crystal; system; theory; remark; result
reaction cyclo[C(CH(CH3)2)CH(O)CHC(CH3)CHCH]* → cymene* + O* on Ru(0001); cymene: p-cymene; harmonic transition-state theory on r2SCAN+rVV10//rev-vdW-DF2; the same calculation in rev-vdW-DF2 missed its lab check on barriers; "log10 of the forward rate constant in s⁻¹ at 200 °C 6.2; log10 of the forward rate constant in s⁻¹ at 300 °C 7.5; log10 of the forward rate constant in s⁻¹ at 400 °C 8.4; log10 of the reverse rate coefficient in s⁻¹ per surface site at 300 °C, for unit coverages of the reacting species -6.9"
CHCHCCHCHCHC* → CCHCHCHC* + C2H2* on Rh(111); -; harmonic transition-state theory on r2SCAN+rVV10//rev-vdW-DF2; "the same calculation in rev-vdW-DF2 missed its lab check on barriers; the slab's lower magnetic state isn't used"; "log10 of the forward rate constant in s⁻¹ at 200 °C 1.9; log10 of the forward rate constant in s⁻¹ at 300 °C 4.0; log10 of the forward rate constant in s⁻¹ at 400 °C 5.5; log10 of the reverse rate coefficient in s⁻¹ per surface site at 300 °C, for unit coverages of the reacting species 2.1"
Cl-transfer step from adsorbed SiH2Cl to the Mo(110) surface, SiH2Cl* → SiH2* + Cl*; -; harmonic transition-state theory on optB88-vdW//rev-vdW-DF2; "the same calculation in rev-vdW-DF2 missed its lab check on barriers; the saddle is mainly another motion than the bond's breaking"; "log10 of the forward rate constant in s⁻¹ at 200 °C 7.7; log10 of the forward rate constant in s⁻¹ at 300 °C 8.5; log10 of the forward rate constant in s⁻¹ at 400 °C 9.0; log10 of the reverse rate coefficient in s⁻¹ per surface site at 300 °C, for unit coverages of the reacting species 0.3"
fragmentation of adsorbed CH3C(CH2)(CH3)N into CH3C(CH3)N and CH2 adspecies on Si-terminated TaSi2(10-12); -; harmonic transition-state theory on rev-vdW-DF2; "this method missed its lab check on barriers; the barrier may be far too high, as the path may not begin at the reactant's lowest pose"; "log10 of the forward rate constant in s⁻¹ at 200 °C -0.3; log10 of the forward rate constant in s⁻¹ at 300 °C 2.2; log10 of the forward rate constant in s⁻¹ at 400 °C 3.9"
reaction Ti(CH3CH(CH3)O)2(NH)* → Ti(CH3CH(CH3)O)(NH)* + CH3CH(CH3)O* on N/Ti-terminated TiN(100); -; harmonic transition-state theory on r2SCAN+rVV10//rev-vdW-DF2; the same calculation in rev-vdW-DF2 missed its lab check on barriers; "log10 of the forward rate constant in s⁻¹ at 200 °C -4.9; log10 of the forward rate constant in s⁻¹ at 300 °C -1.8; log10 of the forward rate constant in s⁻¹ at 400 °C 0.3; log10 of the reverse rate coefficient in s⁻¹ per surface site at 300 °C, for unit coverages of the reacting species 7.6"
elementary step SiBrI* + * → SiI* + Br* on C54-TiSi2(111) with Si termination; -; harmonic transition-state theory on optB88-vdW//rev-vdW-DF2; "the same calculation in rev-vdW-DF2 missed its lab check on barriers; the saddle has no imaginary mode on a rigid slab"; "log10 of the forward rate constant in s⁻¹ at 200 °C 7.5; log10 of the forward rate constant in s⁻¹ at 300 °C 8.4; log10 of the forward rate constant in s⁻¹ at 400 °C 9.0; log10 of the reverse rate coefficient in s⁻¹ per surface site at 300 °C, for unit coverages of the reacting species 9.0"
the reaction Hf(N(CH3)2)N* → Hf(N(CH3)2)* + N* on Hf/N-terminated HfN(100); -; harmonic transition-state theory on optB88-vdW//rev-vdW-DF2; "the same calculation in rev-vdW-DF2 missed its lab check on barriers; the program warned about an electronic state; the saddle has no imaginary mode on a rigid slab"; "log10 of the forward rate constant in s⁻¹ at 200 °C -15.3; log10 of the forward rate constant in s⁻¹ at 300 °C -10.2; log10 of the forward rate constant in s⁻¹ at 400 °C -6.6; log10 of the reverse rate coefficient in s⁻¹ per surface site at 300 °C, for unit coverages of the reacting species 13.1"
SiHI3_ads → SiHI2_ads + I_ads on silicon-terminated Mo3Si(110); -; harmonic transition-state theory on RPBE//rev-vdW-DF2; it probably has a faster way to split; "log10 of the forward rate constant in s⁻¹ at 200 °C 11.1; log10 of the forward rate constant in s⁻¹ at 300 °C 11.3; log10 of the forward rate constant in s⁻¹ at 400 °C 11.5; log10 of the reverse rate coefficient in s⁻¹ per surface site at 300 °C, for unit coverages of the reacting species 6.0; log10 γ at 300 °C, γ = reaction probability per gas-surface collision -0.4"
surface reaction SiI2CH2CHCH2* → SiICH2CHCH2* + I* on the Si-terminated IrSi(011) surface (axes b < a < c); -; harmonic transition-state theory on r2SCAN+rVV10//rev-vdW-DF2; "the same calculation in rev-vdW-DF2 missed its lab check on barriers; the saddle has no imaginary mode on a rigid slab"; "log10 of the forward rate constant in s⁻¹ at 200 °C 11.3; log10 of the forward rate constant in s⁻¹ at 300 °C 11.5; log10 of the forward rate constant in s⁻¹ at 400 °C 11.6; log10 of the reverse rate coefficient in s⁻¹ per surface site at 300 °C, for unit coverages of the reacting species 4.4"
reaction Ti(N(CH3)2)3(Cp)* + H* → Ti(N(CH3)2)2(Cp)* + HN(CH3)2* on Al-terminated γ-TiAl(110); -; harmonic transition-state theory on r2SCAN+rVV10//rev-vdW-DF2; "the same calculation in rev-vdW-DF2 missed its lab check on barriers; only an estimate, as no saddle converged; the slab's lower magnetic state isn't used"; "log10 of the forward rate coefficient in s⁻¹ per surface site at 200 °C, for unit coverages of the reactants -2.2; log10 of the forward rate coefficient in s⁻¹ per surface site at 300 °C, for unit coverages of the reactants 0.2; log10 of the forward rate coefficient in s⁻¹ per surface site at 400 °C, for unit coverages of the reactants 2.0; log10 of the reverse rate coefficient in s⁻¹ per surface site at 300 °C, for unit coverages of the reacting species -9.0"
reaction Ni(Me-amd)* → Ni* + Me-amd* on Al/Ni-terminated NiAl(110) precovered with 4.3 CN per nm²; 0.94 nm² cell, Me-amd: N,N'-dimethylacetamidinate; harmonic transition-state theory on RPBE//rev-vdW-DF2; "the surface itself rearranges; the saddle has no imaginary mode on a rigid slab; the layer rearranges into a higher form than its reference, and a lower one may exist; the search may have missed a lower arrangement of the layer"; "log10 of the forward rate constant in s⁻¹ at 200 °C 10.1; log10 of the forward rate constant in s⁻¹ at 300 °C 10.4; log10 of the forward rate constant in s⁻¹ at 400 °C 10.7"
the reaction HF* → F* + H* on Ir(111); -; harmonic transition-state theory on rev-vdW-DF2; this method missed its lab check on barriers; "log10 of the forward rate constant in s⁻¹ at 200 °C 7.0; log10 of the forward rate constant in s⁻¹ at 300 °C 7.7; log10 of the forward rate constant in s⁻¹ at 400 °C 8.2; log10 of the reverse rate coefficient in s⁻¹ per surface site at 300 °C, for unit coverages of the reacting species 8.2; log10 γ at 300 °C, γ = reaction probability per gas-surface collision -4.4"
the reaction SiHF* → SiF* + H* on Si-terminated tetragonal MoSi2(112); -; harmonic transition-state theory on RPBE//rev-vdW-DF2; the surface itself rearranges; "log10 of the forward rate constant in s⁻¹ at 200 °C 5.3; log10 of the forward rate constant in s⁻¹ at 300 °C 6.5; log10 of the forward rate constant in s⁻¹ at 400 °C 7.4; log10 of the reverse rate coefficient in s⁻¹ per surface site at 300 °C, for unit coverages of the reacting species 5.0"
the reaction CH2CHCH2* → CH2CHCH* + H* on Ni/Si-terminated NiSi(111); -; harmonic transition-state theory on optB88-vdW//rev-vdW-DF2; "the same calculation in rev-vdW-DF2 missed its lab check on barriers; the barrier may be too low, as DFT didn't follow the whole path"; "log10 of the forward rate constant in s⁻¹ at 200 °C 0.4; log10 of the forward rate constant in s⁻¹ at 300 °C 2.6; log10 of the forward rate constant in s⁻¹ at 400 °C 4.2; log10 of the reverse rate coefficient in s⁻¹ per surface site at 300 °C, for unit coverages of the reacting species 4.6"
H-transfer step from adsorbed CH2CHCH to the Cu(111) surface, CH2CHCH* → CH2CCH* + H*; -; harmonic transition-state theory on optB88-vdW//rev-vdW-DF2; the same calculation in rev-vdW-DF2 missed its lab check on barriers; "log10 of the forward rate constant in s⁻¹ at 200 °C 1.4; log10 of the forward rate constant in s⁻¹ at 300 °C 3.5; log10 of the forward rate constant in s⁻¹ at 400 °C 5.0; log10 of the reverse rate coefficient in s⁻¹ per surface site at 300 °C, for unit coverages of the reacting species 5.4"
CH3OH(ads) → CH3O(ads) + H(ads) on Al-terminated θ-phase CuAl2(001); -; harmonic transition-state theory on optB88-vdW//rev-vdW-DF2; the same calculation in rev-vdW-DF2 missed its lab check on barriers; "log10 of the forward rate constant in s⁻¹ at 200 °C 11.4; log10 of the forward rate constant in s⁻¹ at 300 °C 11.7; log10 of the forward rate constant in s⁻¹ at 400 °C 11.9; log10 of the reverse rate coefficient in s⁻¹ per surface site at 300 °C, for unit coverages of the reacting species 1.2; log10 γ at 300 °C, γ = reaction probability per gas-surface collision 0.0"
surface reaction N2H4(ads) + Br(ads) → NH2NH(ads) + HBr(ads) on N-terminated ε-TaN(10-11); -; harmonic transition-state theory on r2SCAN+rVV10//rev-vdW-DF2; the same calculation in rev-vdW-DF2 missed its lab check on barriers; "log10 of the forward rate coefficient in s⁻¹ per surface site at 200 °C, for unit coverages of the reactants -6.4; log10 of the forward rate coefficient in s⁻¹ per surface site at 300 °C, for unit coverages of the reactants -2.9; log10 of the forward rate coefficient in s⁻¹ per surface site at 400 °C, for unit coverages of the reactants -0.5; log10 of the reverse rate coefficient in s⁻¹ per surface site at 300 °C, for unit coverages of the reacting species 7.7"
reaction Mo((CH3)3CN)2(N(CH3)2)2(NH)* + H* → Mo((CH3)3CN)2(N(CH3)2)(NH)* + HN(CH3)2* on Mo/N-terminated β-Mo2N(001); -; harmonic transition-state theory on rev-vdW-DF2; this method missed its lab check on barriers; "log10 of the forward rate coefficient in s⁻¹ per surface site at 200 °C, for unit coverages of the reactants -4.1; log10 of the forward rate coefficient in s⁻¹ per surface site at 300 °C, for unit coverages of the reactants -1.0; log10 of the forward rate coefficient in s⁻¹ per surface site at 400 °C, for unit coverages of the reactants 1.2"
elementary step CH3CH2CH3* → CH3CH2CH2* + H* on the Ru/Si-terminated (110) surface of RuSi in the CsCl structure type; -; harmonic transition-state theory on optB88-vdW//rev-vdW-DF2; the same calculation in rev-vdW-DF2 missed its lab check on barriers; "log10 of the forward rate constant in s⁻¹ at 200 °C 0.6; log10 of the forward rate constant in s⁻¹ at 300 °C 2.5; log10 of the forward rate constant in s⁻¹ at 400 °C 3.9; log10 of the reverse rate coefficient in s⁻¹ per surface site at 300 °C, for unit coverages of the reacting species 8.1; log10 γ at 300 °C, γ = reaction probability per gas-surface collision -9.2"
surface step AlH(CH3)2* + RuCl4* → AlH(CH3)2Cl* + RuCl3* on the aluminum-terminated (100) face of RuAl; -; harmonic transition-state theory on RPBE//rev-vdW-DF2; -; "log10 of the forward rate coefficient in s⁻¹ per surface site at 200 °C, for unit coverages of the reactants 5.1; log10 of the forward rate coefficient in s⁻¹ per surface site at 300 °C, for unit coverages of the reactants 6.4; log10 of the forward rate coefficient in s⁻¹ per surface site at 400 °C, for unit coverages of the reactants 7.3"
decomposition SiCl2* → SiCl* + Cl* over Ni-terminated δ-Ni2Si(100), indexed with b < a < c; -; harmonic transition-state theory on rev-vdW-DF2; this method missed its lab check on barriers; "log10 of the forward rate constant in s⁻¹ at 200 °C 11.6; log10 of the forward rate constant in s⁻¹ at 300 °C 11.8; log10 of the forward rate constant in s⁻¹ at 400 °C 11.9; log10 of the reverse rate coefficient in s⁻¹ per surface site at 300 °C, for unit coverages of the reacting species 10.3; log10 γ at 300 °C, γ = reaction probability per gas-surface collision 0.0"
elementary step CH3CCH2* → CH2CCH2* + H* at the Al/Ir-terminated (110) surface of IrAl; -; harmonic transition-state theory on optB88-vdW//rev-vdW-DF2; the same calculation in rev-vdW-DF2 missed its lab check on barriers; "log10 of the forward rate constant in s⁻¹ at 200 °C 6.2; log10 of the forward rate constant in s⁻¹ at 300 °C 7.3; log10 of the forward rate constant in s⁻¹ at 400 °C 8.2; log10 of the reverse rate coefficient in s⁻¹ per surface site at 300 °C, for unit coverages of the reacting species 5.5"
AlH3(N(CH3)3)* → AlH2(N(CH3)3)* + H* on Al-terminated Al3Ta(110); -; harmonic transition-state theory on rev-vdW-DF2; "this method missed its lab check on barriers; the saddle is mainly another motion than the bond's breaking"; "log10 of the forward rate constant in s⁻¹ at 200 °C 9.8; log10 of the forward rate constant in s⁻¹ at 300 °C 10.5; log10 of the forward rate constant in s⁻¹ at 400 °C 11.0; log10 γ at 300 °C, γ = reaction probability per gas-surface collision 0.0"
cyclo[CCHCHCHCH]* → CHCHCHCHC* on W(110); -; harmonic transition-state theory on rev-vdW-DF2; this method missed its lab check on barriers; "log10 of the forward rate constant in s⁻¹ at 200 °C 9.3; log10 of the forward rate constant in s⁻¹ at 300 °C 10.0; log10 of the forward rate constant in s⁻¹ at 400 °C 10.5; log₁₀ of the backward rate constant kb (s⁻¹) at 300 °C 0.5"